Calculated properties

When Pt growth on Pt(111) by thermal ALD, half-cycle A: PtF6, half-cycle B: H2O (doses: 10 Pa for 2 s then 100 Pa for 10 s, with 5 s purges) is calculated with a mean-field microkinetic model on rev-vdW-DF2 (worse than guessing on published processes) (remark: this model missed its lab check; saturation is unsure, as dense layers rebuild the surface; no growth of Pt; that may be false, as this functional puts deposition too far uphill), the net Pt deposition per ALD cycle at 200 °C is 0.00 atoms/nm² and the net Pt deposition per ALD cycle at 300 °C is 0.00 atoms/nm².